Simulation summary

Crystal	Case	Theory	Remark	Result
aqueous-phase attack of the OH⁻ ion that cleaves the Si–N bond of Si(OH)3-NHSiH3 (a cluster representing silicon nitride)	6 further explicit waters, etchant at 1 mol/L, an alternative to the lowest path found, associative path	ωB97M-V/C-PCM//B3LYP-D4	this method missed its lab check; ωB97M-V's Si-N barriers are far below those from measured etch rates	Gibbs energy barrier at 25 °C (largest rise from the reactants or any minimum reached first) 67.7 kJ/mol
water attack on Ge(OH)3-OH with Ge–O bond rupture under aqueous conditions	3 further explicit waters, in pure water, associative path	PBE0-D3(BJ)/SMD//B3LYP-D4	this method missed its lab check	Gibbs energy barrier at 25 °C (largest rise from the reactants or any minimum reached first) 57.2 kJ/mol; log10 of the Eyring rate per bond in s⁻¹ (25 °C, in pure water) 2.8
aqueous-phase oxidation by H2O2 of the Si-H bond in silicon modeled as a SiH(SiH3)2-H cluster	1 further explicit water, etchant at 1 mol/L, an alternative to the lowest path found, one-step oxidation	ωB97M-V/SMD//B3LYP-D4	this method missed its lab check	Gibbs energy barrier at 25 °C (largest rise from the reactants or any minimum reached first) 157.6 kJ/mol
the aqueous cleavage of the Si-O bond of Si(OSiH3)F2-OSiH3 (a cluster model of SiO2) by HF2⁻	1 further explicit water, etchant at 1 mol/L, an alternative to the lowest path found, associative path	PBE0-D3(BJ)/SMD//B3LYP-D4	this method missed its lab check; with so few waters the barrier may be far off	Gibbs energy barrier at 25 °C (largest rise from the reactants or any minimum reached first) 53.1 kJ/mol
wet-etch scission of the Si-Si bond of the phosphorus-doped silicon model cluster Si(OH)3-SiH2PH2 by HF2⁻	3 further explicit waters, etchant at 1 mol/L, associative path	ωB97M-V/C-PCM//B3LYP-D4	this method missed its lab check	Gibbs energy barrier at 25 °C (largest rise from the reactants or any minimum reached first) 51.4 kJ/mol; log10 of the Eyring rate per bond in s⁻¹ (25 °C, 1 mol/L of etchant) 3.8
aqueous cleavage of the Si-B bond of SiF3-BH3⁻ (a cluster model of boron-doped silicon) by F⁻	3 further explicit waters, etchant at 1 mol/L, associative path	r2SCAN-D4/SMD//B3LYP-D4	this method missed its lab check; continuum solvation is poor at so high a charge	Gibbs energy barrier at 25 °C (largest rise from the reactants or any minimum reached first) 117.4 kJ/mol; log10 of the Eyring rate per bond in s⁻¹ (25 °C, 1 mol/L of etchant) -7.8
Si-O bond scission in Si(CH3)2(OH)-OSi(OH)3 (low-k SiCOH cluster model) by aqueous OH⁻ in the presence of N(CH3)4⁺	3 further explicit waters, etchant at 1 mol/L, its parts already together, associative path	LC-ωPBE-D3(BJ)/SMD//B3LYP-D4	this method missed its lab check	Gibbs energy barrier at 25 °C (largest rise from the reactants or any minimum reached first) 89.8 kJ/mol; log10 of the Eyring rate per bond in s⁻¹ (25 °C, 1 mol/L of preassociated etchant) -2.9
Si-Si oxidation in the Si(SiH3)F2-SiH3 silicon cluster model by H2O2(aq)	4 further explicit waters, etchant at 1 mol/L, multistep oxidation	LC-ωPBE-D3(BJ)/SMD//B3LYP-D4	this method missed its lab check	Gibbs energy barrier at 25 °C (largest rise from the reactants or any minimum reached first) 73.7 kJ/mol; log10 of the Eyring rate per bond in s⁻¹ (25 °C, 1 mol/L of etchant) -0.1